Calculated properties

compound; case; theory; remark; energetically favoured charge state with E_F at the top of the Si0.75Ge0.25 valence band [e]; q (E_F at Si0.75Ge0.25 CBM) [e]
Si vacancy near the relaxed Si0.75Ge0.25(001)/SiO2 interface; 1.2 Å into the Si0.75Ge0.25 from interface 1, at a site bonded to 1 Ge + 1 O + 2 Si; HISS; "one site in one model; shallow levels aren't counted; includes a wider rearrangement of the stack; the carrier is trapped on other atoms nearby; its rebonding leaves an atom further out short of a bond"; 1; -1